We ran binary-encounter-Bethe (BEB) theory on Hartree-Fock orbitals with an ωB97M-V threshold on gaseous SiH2(OMe) (name: dihydrido(methoxo)silicon) (remark: this method missed its lab check) and found that its peak total electron-impact ionization cross section is 8.08 Å². When gaseous W(tBu)F5 (name: (tert-butyl)pentafluorotungsten) is calculated with binary-encounter-Bethe (BEB) theory on G0W0 levels//ωB97X-D3(BJ) (remark: not checked against measurements), the peak total electron-impact ionization cross section is 20.8 Å² and the electron energy at the peak of the ionization cross section is 94 eV.